Simulation summary

* LiScHf4Zr15O39 (space group No. 1), V_Zr⁰ center, Zr-rich limit: r2SCAN formation energy 1.4 eV
* 3R-zirconium dichloride (space group No. 160), V_Cl⁰ center, Cl-rich limit: r2SCAN+rVV10 formation energy 4.5 eV
* Ni2Co3O8 (space group No. 12), V_O⁰ center, O-rich limit: r2SCAN formation energy 2.4 eV
* CaAl2Te4 (space group I422), neutral Te vacancy, Te-rich: r2SCAN formation energy 2.6 eV
* AlZr6N4 (space group Cmcm), neutral N vacancy, N-rich: r2SCAN formation energy 3.5 eV
* MgNiO2 (space group No. 123), V_O⁰ center, O-rich limit: r2SCAN+U formation energy 5.3 eV
* Hf4PdCu (space group P4/mmm), neutral Cu vacancy, Cu-rich: r2SCAN+rVV10 formation energy 1.4 eV
* CoHfO3 (space group No. 148), V_O⁰ center, O-rich limit: r2SCAN+U formation energy 6.7 eV
* Ir2TeS3 (space group No. 62), V_Te⁰ center, Te-rich limit: r2SCAN+rVV10 formation energy 2.6 eV
* Ag6(TeO6)(O2) (space group No. 148), V_O⁰ center, O-rich limit: r2SCAN formation energy 0.1 eV
* Zr3Re10N20 (space group No. 51), V_N⁰ center, N-rich limit: r2SCAN formation energy 0.2 eV
* KBa3Sr4Ir4Ta4O24 (space group P-42m), neutral O vacancy, O-rich: r2SCAN formation energy 4.0 eV
* CaCdSe2 (space group P3m1), neutral Se vacancy, Se-rich: r2SCAN+rVV10 formation energy 2.8 eV
* stillwellite-type BaBAsO5, V_B⁰ center, B-rich limit: r2SCAN formation energy 8.8 eV
* MgHfGe3O9 (space group No. 148), V_O⁰ center, O-rich limit: r2SCANh formation energy 5.5 eV
* InHf3N5 (space group No. 63), V_N⁰ center, N-rich limit: r2SCAN formation energy 2.0 eV
* Sr9Bi2Te6 (space group No. 115), V_Te⁰ center, Te-rich limit: r2SCAN+rVV10 formation energy 4.5 eV
* K2CdO2 (space group No. 60), V_Cd⁰ center, Cd-rich limit: r2SCAN formation energy 4.2 eV
* Nd3SiTe2 (space group Immm), neutral Te vacancy, Te-rich: r2SCAN+rVV10 formation energy 4.4 eV
* monoclinic strontium metaniobate, V_O⁰ center, O-rich limit: r2SCAN formation energy 5.8 eV
* CaSnI4 (space group P2/m), neutral Sn vacancy, Sn-rich: r2SCAN formation energy 2.3 eV
* La2MgTiO6 (space group P21/c), neutral O vacancy, O-rich: r2SCAN formation energy 6.5 eV
* Li3Ag4Cd6In7S20 (space group I-4), neutral Ag vacancy, Ag-rich: r2SCAN formation energy 1.5 eV
* Sc3GeS2 (space group No. 71), V_S⁰ center, S-rich limit: r2SCAN formation energy 4.7 eV